Calculated properties

When the (110) face of ordered PbSnS1.5Se0.5 (space group P4mm, #99) (5.9 Å thick film) is calculated with LDA, the ionization potential is 4.78 eV.